At the rev-vdW-DF2 level, CH3C(CH2)N adsorbed on Mo(111) shows a shortest bond from adsorbate C to surface Mo of 2.22 Å, a shortest bond from adsorbate H to surface Mo of 2.01 Å, a shortest bond from adsorbate N to surface Mo of 2.12 Å, a longest C-H bond length within the adsorbate of 1.17 Å, a longest C-C bond length within the adsorbate of 1.51 Å and a C-N bond length within the adsorbate of 1.40 Å.